{"compound": "clean monoclinic HfO2(001) slab", "system": "surface Hf atom (bonded to 4 O, and to Cl of the adsorbate; 0.8 Å below the adsorbate-free surface's top heavy atom) beside intact adsorbed AlMe2Cl, 0.95 nm⁻² coverage", "method": "HSE06 ΔSCF on r2SCAN+rVV10 geometries", "remark": "its lab check passed, but had no case like this; the surface is metastable, as it has a lower form; its calibration, in a metal, may not carry over; a bond of the surface opens; less sure for a transition metal in a compound", "BE(Hf 4f7/2) relative to E_vac of the surface prior to adsorption (single-line experimental calibration) [eV]": 22.15}